Calculated properties

[PET-OMat-S (machine-learned potential)] tetragonal Mg2PbSn2S5 in I4/mmm, No. 139: enthalpy of formation = -0.8 eV/atom